| Crystal | Symmetry | System | Functional | Remark | Result |
|---|---|---|---|---|---|
| Ge7C | P-43m | - | r²SCAN | - | D(E) averaged from about 0.4 eV below to about 0.4 eV above E_F 0.088 states/eV per atom; G_H 59.43 GPa; Young's modulus E in the Hill approximation 144.6 GPa; alloy formation energy referenced to the Fd-3m phases of carbon and germanium 304.8 meV atom⁻¹; Voigt-Reuss-Hill Poisson ratio ν_VRH 0.216; hardness (Vickers, empirical estimate) 8.974 GPa |
| CoNi3Si4 | Pmc21 | (010) surface, 11.3 Å film | BLYP | - | D(E) averaged from about 0.2 eV below to about 0.2 eV above E_F 0.387 states/eV per atom |
| InPdTi | P6_3/mmc | neutral antisite palladium on the titanium sublattice, 36-atom supercell, referenced to the pure elements | MACE-MPA-0 (machine-learned potential) | - | E_form -0.30 eV |
| NaHgPS4 | I-4 | (100) surface, 15.9 Å film | PBEsol | doubtful: the cells may differ in a second way, such as a distortion that only some of them made, so their differences needn't come from the stated change | ionisation energy 5.54 eV |
| AgBaAsTe3 (110) surface | P2_1/m | film thickness 7.8 Å | PET-OMAD-S (machine-learned potential) | - | surface formation energy 0.31 J/m2 |
| In2Al2PAs3 | Amm2 | neutral Al interstitial, 32-atom cell | r²SCAN | - | largest atomic shift in the host crystal 0.205 Å |
| CuHg2BS4 | I-4 | (100) surface, 5.4 Å film | r2SCAN+rVV10 | - | surface formation energy 0.71 J/m2 |
| Ir7Pt | Fm-3m | neutral Ir vacancy (next to 10 Ir and 2 Pt), 32-atom cell | HSE06 | - | D(E) averaged from about 0.4 eV below to about 0.4 eV above E_F 0.787 states/eV per atom |
| HfSnSe3 | P2_1/m | free-standing 2D crystal, layer number N = 1 | LDA | - | conduction band minimum below the vacuum level 5.05 eV |
| Cu2ZnO4 | I41/amd | Ga substituting for Zn, 1 in 4 | r²SCAN | not the ground state | net spin magnetisation per cell 15 μB; maximum spin magnetic moment on a single atom 1.003 μB |
| ReZnF6 (11-20) surface | R-3 | film thickness 5.2 Å | HSE06 | - | theoretical band gap E_g 3.32 eV |
| Y3Sb2S | P-3m1 | (10-10) surface, 10.8 Å film | PBEsol | - | work function 3.50 eV |
| VAgF6 | C2/m | neutral hydrogen interstitial, 32-atom supercell, referenced to the pure elements | mBEEF | doubtful: it includes the strain energy of another functional's geometry | E_form -0.39 eV |
| SnCd2S2Se | P3m1 | selenium-site arsenic, substitution level 1/4 | WC | doubtful: it includes the strain energy of another functional's geometry | substitution energy E_sub 0.99 eV |
| Mn2CoO6 | - | Fe substituting for Mn in a sheet, 25% Fe | PBEsol | not the ground state | maximum spin magnetic moment on a single atom 2.490 μB |
| Al4CuPt | C2/m | - | HSEsol | - | D(E) averaged from about 0.4 eV below to about 0.4 eV above E_F 0.289 states/eV per atom |